Calculated properties

Cd2HgZn3S6 (space group Pm), neutral Hg-on-Cd antisite (site 2 of 2), 24-atom cell by GGA-PBEsol => calculated max. energy gap near EF 0.770 eV, calculated gap between the highest occupied and lowest unoccupied levels 0.770 eV
tetragonal Pb6SnSe2Te5 (space group I4mm), As-on-Te substitution (site 1 of 5), x_As = 20% by HSE06 => calculated max. energy gap near EF 0.544 eV, calculated gap between the highest occupied and lowest unoccupied levels 0.000 eV